Computed values

| crystal | system | functional | remark | result |
|---|---|---|---|---|
| O2 molecule at an interstitial site in amorphous InGaZnO with an In:Ga:Zn ratio of 1:4:1 | averaged over sites lining the voids | DFT-r2SCAN | a learned potential made the glass; not checked against measurements, and a related check on crystals missed | transition level (0/2-) below Ec 0.56 eV; acceptor level (0/-) below Ec 0.58 eV; double acceptor level (-/2-) below Ec 0.53 eV |
| self-trapped holes (a peroxide at charge +2) in amorphous Ga-Zn oxide (Ga:Zn = 1:2) | location: within a few Å of O (VBM site), original bonds: Zn 1.94 Å, Zn 1.95 Å, Zn 1.99 Å, Zn 2.04 Å | HISS | a learned potential made the glass; not checked against measurements, and a related check on crystals missed; a single hole may be bound too weakly; one site in one model | double donor level (2+/+) below Ec 2.49 eV; donor level (+/0) below Ec 3.19 eV; double donor level (2+/+) above Ev 1.17 eV; donor level (+/0) above Ev 0.47 eV |